First-principles data

GaIn3S2Se4 (P1, #1) was studied in DFT (PBEsol), where its vt (polycrystal) equals 1.716 km/s and its Debye temperature (elastic) equals 190.1 K.

Within DFT (PBEsol), BeCd2STe2 (Cm) is found to have a vt (polycrystal) of 1.976 km/s and a Debye temperature (elastic) of 221.2 K.

Within DFT (PBEsol), Cd5MgS4TeSe (Cm, #8) is found to have a vt (polycrystal) of 1.804 km/s and a Debye temperature (elastic) of 203.4 K.

Within PET-OMat-S+D3(BJ) (machine-learned potential), Sr4TeS3 (Pm-3m) is found to have a vt (polycrystal) of 2.733 km/s and a Debye temperature (elastic) of 291.8 K.

LaY3O8 (Cm) was studied in MACE-MPA-0 (machine-learned potential), where its vt (polycrystal) equals 3.083 km/s and its Debye temperature (elastic) equals 427.4 K.

Within PBEsol+D3(BJ)-ATM, Cu2ScAlCl8 (C2) is found to have a vt (polycrystal) of 1.675 km/s and a Debye temperature (elastic) of 195.7 K.

Within rev-vdW-DF2, LiSeAsS (Pm, #6) is found to have a vt (polycrystal) of 2.353 km/s and a Debye temperature (elastic) of 282.4 K.

Within DFT (PBEsol), Sn2HfGeO8 (C2/m, #12) is found to have a vt (polycrystal) of 3.655 km/s and a Debye temperature (elastic) of 537.6 K.